Calculated properties

compound & space group & method & calculated direct QP gap (G₀W₀+SOC) [eV] & calculated direct QP gap minus fundamental QP gap (G_0W_0, SOC included) [eV] \\
\hline
SnLi$_2$GeO$_4$ & C2 & G0W0@r2SCAN (with r2SCAN's spin-orbit coupling added) & 4.34 & 0.00 \\